First-principles data

An interstitial H atom in HfMgN2 (space group I41/amd) was studied in HSE, where its ε(+1/0) − Ev equals 1.78 eV and its Ec − ε(+1/0) equals 0.00 eV. Within r2SCAN with HSE06 band edges, an interstitial H atom in antifluorite disodium sulfide (space group Fm-3m) is found to have an ε(+1/0) − Ev of 2.02 eV and an Ec − ε(+1/0) of 1.51 eV. Within HSE, C on N's site in ZnWN2 (space group P63/mmc) is found to have an ε(0/−1) − Ev of 0.01 eV and an Ec − ε(0/−1) of 0.95 eV. Within DD-RSH-CAM, an Ag self-interstitial in chalcopyrite silver aluminum diselenide is found to have an ε(+1/0) − Ev of 2.88 eV and an Ec − ε(+1/0) of 0.03 eV. A N atom occupying an O lattice site adjacent to an interstitial H atom in α-quartz germanium oxide was studied in PBE0, where its ε(+2/+1) − Ev equals 0.46 eV and its ε(+1/0) − Ev equals 1.77 eV. Within r2SCAN+rVV10 with HSE06 band edges, a Sr self-interstitial in ordered SrSe0.75S0.25 (space group R-3m) (remark: further charges may be stable) is found to have an ε(+2/+1) − Ev of 2.90 eV and an Ec − ε(+2/+1) of 0.19 eV. Within r2SCAN+rVV10 with HSE06 band edges, a Rb-on-Ac antisite defect in BiAc2Rb3S6 (space group C2/m) (remark: further charges may be stable) is found to have an ε(−1/−2) − Ev of 0.83 eV and an Ec − ε(−1/−2) of 2.93 eV. Interstitial F in Rb2NaAl6F21 (space group C2) was studied in r2SCAN with HSE06 band edges (remark: By its imaginary polar vibration the perfect crystal would distort at 0 K, and these numbers are for the undistorted form), where its ε(+1/0) − Ev equals 1.34 eV, its Ec − ε(+1/0) equals 8.22 eV, its ε(0/−1) − Ev equals 4.50 eV and its Ec − ε(0/−1) equals 5.07 eV. Within r2SCAN with HSE06 band edges, an In-site vacancy in strontium indium oxide (space group Pnma) (4c position, (x, y, z) = (0.07, 0.25, 0.39)) (remark: further charges may be stable) is found to have an ε(−2/−3) − Ev of 2.16 eV and an Ec − ε(−2/−3) of 1.31 eV. Within HSE, an O self-interstitial in sodium ditellurite (space group C2/c) (remark: further charges may be stable) is found to have an ε(0/−2) − Ev of 2.58 eV and an Ec − ε(0/−2) of 1.51 eV. An O-site vacancy in 1:2 ordered perovskite barium magnesium tantalum oxide (on the 6i (0.17, 0.83, 0.68) site) was studied in DD-RSH-CAM (remark: further charges may be stable), where its ε(+2/+1) − Ev equals 4.24 eV, its Ec − ε(+2/+1) equals 1.86 eV, its ε(+1/0) − Ev equals 5.01 eV and its Ec − ε(+1/0) equals 1.09 eV. Within DD-RSH-CAM, Se on As's site in As2SeS2 (space group P21/c) (site 4e at 0.05 0.13 0.28) is found to have an ε(+1/0) − Ev of 1.16 eV, an Ec − ε(+1/0) of 0.80 eV, an ε(0/−1) − Ev of 1.21 eV and an Ec − ε(0/−1) of 0.74 eV.